Computed values

## germanium (100)-(2×1) with a single hydrogen on each dimer atom, after adsorbing 1.6 HCl per square nanometre, removal of one surface atom as GeH2(g), in-plane supercell area: 1.28 nm2
HSE06//r2SCAN+rVV10 results
remark: not checked against measurements; a rebuilt layer, which a real surface needn't reach; an upper bound
energy required for removal at the least strongly held site found, any ligands being taken from the surface: 3.69 eV